Computed values

[r2SCAN+rVV10] Ge1 Mn1 Te4 Tl2 (I-42m): distance to the next valence band of its spin = 0.13 eV
[r2SCAN+U] CrTaO4 (C2/m): distance to the next valence band of its spin = 0.27 eV
[r2SCAN+U] Fe1 Hf1 O6 Ta1 (P4_2nm): distance to the next valence band of its spin = 0.17 eV
[r2SCAN+rVV10] Cl10 Gd6 Ru1 (P-1): distance to the next valence band of its spin = 0.61 eV
[DFT-r2SCAN] Lu5 O12 Os2 (C2/m): distance to the next valence band of its spin = 0.00 eV
[DFT-r2SCAN] Al2 Co1 Cr3 S8 (R3m): distance to the next valence band of its spin = 0.39 eV
[r2SCAN+U] CuMnIrO6 (C2/c): distance to the next valence band of its spin = 0.00 eV
[r2SCAN+U] F6 Li1 Ni1 Sr1 (P-31c): distance to the next valence band of its spin = 0.00 eV
[r2SCAN+U] CaCrO(AsO4) (C2/c): distance to the next valence band of its spin = 0.00 eV
[r2SCAN+U] RbBa2Ni2F9 (R3m): distance to the next valence band of its spin = 0.00 eV, distance to the valence top of the other spin = 0.04 eV
[r2SCAN+U] Ba4 Mo3 O12 Sr1 (Immm): distance to the next valence band of its spin = 0.60 eV
[r2SCAN+U+rVV10] Ag1 Br6 Fe2 I2 (P-1): distance to the next valence band of its spin = 0.01 eV
[r2SCAN+U] Li2FeAlO4 (Pc): distance to the next valence band of its spin = 0.02 eV
[r2SCAN+rVV10] Bi1 Np2 S6 Tl3 (C2/m): distance to the next valence band of its spin = 0.23 eV
[r2SCAN+U] Ba7 Ca2 Cr2 Mn3 O20 (C2/m): distance to the next valence band of its spin = 0.02 eV
[DFT-r2SCAN] K1 Np1 Rh1 S3 (Cmcm): distance to the next valence band of its spin = 0.00 eV
[DFT-r2SCAN] Cd2 Cu1 F8 Na1 (Cmmm): distance to the next valence band of its spin = 0.00 eV
[r2SCAN+rVV10] C12H12CuN2O7S (P-1): distance to the next valence band of its spin = 0.06 eV
[r2SCAN+U] Co3 Cu3 O16 Te2 (P1): distance to the next valence band of its spin = 0.18 eV
[r2SCAN+rVV10] RbCuInBr6 (P1): distance to the next valence band of its spin = 0.15 eV
[r2SCAN+U] Mg1 O10 P2 V2 (C2/m): distance to the next valence band of its spin = 0.01 eV
[DFT-r2SCAN] Ba3 Mg1 O9 Pu2 (P-3m1): distance to the next valence band of its spin = 0.01 eV
[r2SCAN+U] Ba1 F6 Na1 V1 (P312): distance to the next valence band of its spin = 0.00 eV
[r2SCAN+U] Rb3Ba2UO6 (C2/m): distance to the next valence band of its spin = 1.34 eV, distance to the valence top of the other spin = 1.34 eV